Simulation summary

[r²SCAN] NbNi14Cu (space group P4/mmm, No. 123): EFG tensor eigenvalue V_zz for Nb = -2.82 ×10²¹ V/m², EFG asymmetry parameter η at the Nb site = 0.00, Nb quadrupolar coupling constant C_Q (absolute value) = 21.8 MHz, highest nuclear quadrupole resonance frequency of niobium = 3.64 MHz, EFG tensor eigenvalue V_zz for Cu = -0.03 ×10²¹ V/m²
[r²SCAN] antiperovskite Co3CuN: EFG tensor eigenvalue V_zz for Co = -3.69 ×10²¹ V/m², EFG asymmetry parameter η at the Co site = 0.00, Co quadrupolar coupling constant C_Q (absolute value) = 37.5 MHz, highest nuclear quadrupole resonance frequency of cobalt = 8.03 MHz, EFG tensor eigenvalue V_zz for Cu = 0.00 ×10²¹ V/m², EFG tensor eigenvalue V_zz for N = 0.00 ×10²¹ V/m²
[r2SCAN+U] Fe3O2F2 (space group Pmma, No. 51): EFG tensor eigenvalue V_zz for O = -1.02 ×10²¹ V/m², EFG asymmetry parameter η at the O site = 0.98, O quadrupolar coupling constant C_Q (absolute value) = 0.634 MHz, highest nuclear quadrupole resonance frequency of oxygen = 0.168 MHz
[r²SCAN] BaSrRh2Sn2 (space group P4mm, No. 99): EFG tensor eigenvalue V_zz for Ba = -4.83 ×10²¹ V/m², EFG asymmetry parameter η at the Ba site = 0.00, Ba quadrupolar coupling constant C_Q (absolute value) = 27.5 MHz, highest nuclear quadrupole resonance frequency of barium = 13.8 MHz, EFG tensor eigenvalue V_zz for Sr = 1.73 ×10²¹ V/m², EFG asymmetry parameter η at the Sr site = 0.00